DFT (LDA) run on SrPdP [I4₁md] finished: bulk modulus = 93 GPa
PET-OMat-S (machine-learned potential) run on Ni₄ZnAl₃ [P4/mmm] finished: bulk modulus = 155 GPa